c-Si, Va_Si-Zn_Si pair, total magnetic moment 1 μB for q = -1 and 2 μB for q = -2, metastable configuration at q = -2; DFT (r2SCAN) (remark: it has rearranged away from the named sites; the spin is unsure; one charge would lose its carrier to a band; this method missed its lab check); transition level ε(1−/2−) measured from the VBM: 0.82 eV; transition level ε(1−/2−) measured down from the CBM: -0.05 eV
free-standing single layer of BiOCl with one Cl atom missing; dielectric-dependent range-separated hybrid r2SCAN (remark: one charge is never the lowest in HSE06 (negative U); such values missed their lab check); transition level ε(1+/0) measured from the VBM: 4.12 eV; transition level ε(1+/0) measured down from the CBM: 0.81 eV; position of the +1/0 defect transition level relative to E_vac: -4.69 eV; transition level ε(0/1−) measured from the VBM: 3.84 eV; transition level ε(0/1−) measured down from the CBM: 1.09 eV; position of the 0/-1 defect transition level relative to E_vac: -4.96 eV
GaInO₄Zn [No. 160], Mg_In defect; DD-RSH-CAM (remark: a charge may not be stable; the carriers may be the host's own; the host's gap may be too wide; this method missed its lab check); transition level ε(1+/0) measured from the VBM: 1.60 eV; transition level ε(1+/0) measured down from the CBM: 2.87 eV
baddeleyite-type HfO₂, Hᵢ-La_Hf pair, total magnetic moment 1 μB for q = -1 and 0 μB for q = -2, metastable configuration at q = -1; HISS (remark: one charge is never the lowest (negative U); this method missed its lab check); transition level ε(1−/2−) measured from the VBM: 3.12 eV; transition level ε(1−/2−) measured down from the CBM: 3.46 eV
β-N₄Si₃ [No. 176], Au_Si defect, spin magnetic moments of 2 and 1 μB in charge states +1 and 0, respectively; DD-r2SCAN (remark: the spin is unsure); transition level ε(1+/0) measured from the VBM: 0.85 eV; transition level ε(1+/0) measured down from the CBM: 6.10 eV
α-quartz O₂Si [No. 154], Pb_Si defect, energetically preferred configuration in each charge state; DFT (r2SCAN) (remark: a doubtful state; not checked against measurements); transition level ε(1−/2−) measured from the VBM: 4.14 eV; rate of change with pressure of E_T − E_V for the (-1/-2) level: -3 meV/GPa; rate of change with pressure of E_C − E_T for the (-1/-2) level: 96 meV/GPa
nickel interstitial embedded in the layer of an unsupported 1T-SnS₂ monolayer; rev-vdW-DF2 (remark: the same atoms are lower as another defect; a charge between them is left out, and may be lower; such values missed their lab check); transition level ε(2+/0) measured from the VBM: 0.16 eV; transition level ε(2+/0) measured down from the CBM: 1.32 eV; position of the +2/0 defect transition level relative to E_vac: -6.79 eV
zinc-blende BN, Hᵢ defect; r2SCAN with HSE06 band edges (remark: a charge may not be stable; the host's gap may be too narrow; not checked against measurements); transition level ε(1+/0) measured from the VBM: 3.92 eV; transition level ε(1+/0) measured down from the CBM: 1.87 eV; transition level ε(0/1−) measured from the VBM: 4.14 eV; transition level ε(0/1−) measured down from the CBM: 1.65 eV
sinoite (N₂OSi₂), Mo_Si defect; r2SCAN with HSE06 band edges (remark: less sure for a partly filled d or f shell; an unsure finite-size correction; the host's gap may be too narrow); transition level ε(2−/3−) measured from the VBM: 5.79 eV; transition level ε(2−/3−) measured down from the CBM: 0.82 eV
4H-CSi [No. 186], Zr_C defect, substitutional site 2a, coordination number 4 with Si ligands, mean bond length at the site 1.89 Å; hybrid DFT (HSE06) (remark: less sure for a partly filled d or f shell; a charge may not be stable; the host's gap may be too narrow); transition level ε(4+/3+) measured from the VBM: 0.20 eV; transition level ε(4+/3+) measured down from the CBM: 2.94 eV
free-standing ML β-ZrNCl containing one O_N point defect; r2SCAN+rVV10 with spin–orbit coupling (remark: a shallow level, mostly set by the cell's size; depends on the cell's size; such values missed their lab check); transition level ε(1+/0) measured from the VBM: 1.86 eV; transition level ε(1+/0) measured down from the CBM: 0.33 eV; position of the +1/0 defect transition level relative to E_vac: -5.08 eV
B-O₅Ta₂, Mo_Ta defect; DD-RSH-CAM (remark: less sure for a partly filled d or f shell); transition level ε(1+/0) measured from the VBM: 3.25 eV; transition level ε(1+/0) measured down from the CBM: 2.40 eV
substitutional Au on the W site in freestanding 2H-WS₂ monolayer; dielectric-dependent range-separated hybrid r2SCAN (remark: such values missed their lab check); transition level ε(1−/2−) measured from the VBM: 3.02 eV; transition level ε(1−/2−) measured down from the CBM: -0.09 eV; position of the -1/-2 defect transition level relative to E_vac: -3.41 eV
2H-MoS2 [P63/mmc], Cl on S's site; r2SCAN+rVV10 with HSE06 band edges (remark: a charge may not be stable; this method missed its lab check); transition level ε(0/1−) measured from the VBM: 1.42 eV; transition level ε(0/1−) measured down from the CBM: 0.05 eV
cubic diamond (C), O_C-Ge_C pair, energetically preferred configuration in each charge state; DD-r2SCAN; transition level ε(0/1−) measured from the VBM: 3.74 eV; rate of change with pressure of E_T − E_V for the (0/-1) level: 10 meV/GPa; rate of change with pressure of E_C − E_T for the (0/-1) level: -5 meV/GPa
HfO₄Zr [No. 4], F_O defect, chemically ordered alloy, host site 2a with 2 Zr/1 Hf/1 O coordination, d_avg = 2.21 Å; DD-RSH-CAM (remark: a charge may not be stable; this method missed its lab check); transition level ε(1+/0) measured from the VBM: 5.93 eV; transition level ε(1+/0) measured down from the CBM: 0.81 eV
wurtzite AlN, Ir_Al defect; r2SCAN with HSE06 band edges (remark: spin-orbit coupling matters here, and is left out; less sure for a partly filled d or f shell; the host's gap may be too narrow); transition level ε(1−/2−) measured from the VBM: 4.33 eV; transition level ε(1−/2−) measured down from the CBM: 1.27 eV
wurtzite CdSe [P63mc], H on Se's site; r2SCAN+rVV10 with HSE06 band edges + a hydrogenic model with r2SCAN's band mass (remark: spin-orbit coupling matters here, and is left out; this method missed its lab check); transition level ε(1+/0) measured from the VBM: 1.57 eV; transition level ε(1+/0) measured down from the CBM: 0.02 eV
In3AlAs4 [P-43m], Ge on As's site, an ordered alloy; r2SCAN+rVV10 with HSE06 band edges (remark: not converged with the cell's size; spin-orbit coupling matters here, and is left out; this method missed its lab check); transition level ε(0/1−) measured from the VBM: 0.18 eV; transition level ε(0/1−) measured down from the CBM: 0.86 eV
bixbyite In2O3 [Ia-3], vacancy of O next to interstitial H, net spin 0 μB at charge +3 and 1 μB at charge +2; DD-r2SCAN (remark: one charge is never the lowest (negative U); the pair isn't bound at some charges); transition level ε(3+/2+) measured from the VBM: 2.79 eV; transition level ε(3+/2+) measured down from the CBM: 0.73 eV
alpha-Al₂O₃ [No. 167], Oᵢ-Hᵢ pair, energetically preferred configuration in each charge state; DFT (r2SCAN) (remark: not checked against measurements); transition level ε(1+/1−) measured from the VBM: 2.69 eV; rate of change with pressure of E_T − E_V for the (+1/-1) level: 5 meV/GPa; rate of change with pressure of E_C − E_T for the (+1/-1) level: 45 meV/GPa
C-type Dy₂O₃, Ga_Dy defect, substitutional site 8a, coordination number 6 with O ligands, mean bond length at the site 2.28 Å; DD-RSH-CAM (remark: the carriers may be the host's own; a charge may not be stable; the host's gap may be too wide; 4f levels left out); transition level ε(2+/0) measured from the VBM: 1.61 eV; transition level ε(2+/0) measured down from the CBM: 5.13 eV
B3 AlAs, H_As defect; r2SCAN with HSE06 band edges (remark: a charge may not be stable); transition level ε(0/1−) measured from the VBM: 1.72 eV; transition level ε(0/1−) measured down from the CBM: 0.37 eV; transition level ε(1−/2−) measured from the VBM: 1.95 eV; transition level ε(1−/2−) measured down from the CBM: 0.14 eV
zinc-blende GeSi [F-43m], Be on Si's site; DD-RSH-CAM (remark: may be too deep); transition level ε(1−/2−) measured from the VBM: 0.47 eV; transition level ε(1−/2−) measured down from the CBM: 0.54 eV
rhombohedral BaTiO3 [R3m], B on Ba's site; hybrid DFT (HSE06) (remark: not converged with the cell's size; the host's gap is unsure; this method missed its lab check); transition level ε(1+/0) measured from the VBM: 3.46 eV; transition level ε(1+/0) measured down from the CBM: 0.83 eV
monoclinic O₂Zr [No. 14], Li_Zr defect, spin magnetic moments of 1 and 0 μB in charge states 0 and -1, respectively; DFT (r2SCAN) (remark: this method missed its lab check); transition level ε(0/1−) measured from the VBM: 0.83 eV; transition level ε(0/1−) measured down from the CBM: 3.32 eV
wurtzite GaN, Niᵢ defect; hybrid DFT (HSE06) (remark: a lower state may be missing; less sure for a partly filled d or f shell; the host's gap may be too narrow; this method missed its lab check); transition level ε(2+/1+) measured from the VBM: 1.28 eV; transition level ε(2+/1+) measured down from the CBM: 1.94 eV; transition level ε(1+/0) measured from the VBM: 2.40 eV; transition level ε(1+/0) measured down from the CBM: 0.81 eV
C-type O₃Sc₂, C_O defect; hybrid DFT (HSE06) (remark: the host's gap may be too narrow); transition level ε(2+/1+) measured from the VBM: 3.04 eV; transition level ε(2+/1+) measured down from the CBM: 2.68 eV; transition level ε(1−/2−) measured from the VBM: 3.89 eV; transition level ε(1−/2−) measured down from the CBM: 1.83 eV
monoclinic Ga₂O₃, As_O defect, O sublattice position coordinated by 4 Ga atoms, mean separation 2.01 Å, total spin magnetization 0 μB (charge state +3), 1 μB (charge state +2), metastable state of the +2 defect; DD-r2SCAN (remark: it has rearranged away from the named sites; one charge is never the lowest (negative U)); transition level ε(3+/2+) measured from the VBM: 4.16 eV; transition level ε(3+/2+) measured down from the CBM: 1.39 eV
Al₇GaN₈ [No. 8], Bi_Ga defect, atomically ordered alloy; r2SCAN with HSE06 band edges (remark: spin-orbit coupling matters here, and is left out; the host's gap may be too narrow); transition level ε(1+/0) measured from the VBM: 2.65 eV; transition level ε(1+/0) measured down from the CBM: 2.58 eV; transition level ε(0/1−) measured from the VBM: 4.86 eV; transition level ε(0/1−) measured down from the CBM: 0.37 eV
rock-salt MgO, B_O defect; hybrid DFT (HSE06) (remark: the host's gap may be too narrow); transition level ε(4+/3+) measured from the VBM: 1.64 eV; transition level ε(4+/3+) measured down from the CBM: 4.90 eV; transition level ε(3+/0) measured from the VBM: 3.48 eV; transition level ε(3+/0) measured down from the CBM: 3.06 eV; transition level ε(0/1−) measured from the VBM: 4.86 eV; transition level ε(0/1−) measured down from the CBM: 1.68 eV
N on O's site in amorphous In-Ga oxide (In:Ga = 1:5), at an O site originally bonded to Ga at 1.84 Å, Ga at 1.84 Å, Ga at 1.92 Å; hybrid DFT (HSE06) (remark: a learned potential made the glass; not checked against measurements, and a related check on crystals missed; one site in one model; includes a lasting rearrangement of the glass); transition level ε(1+/1−) measured from the VBM: 2.18 eV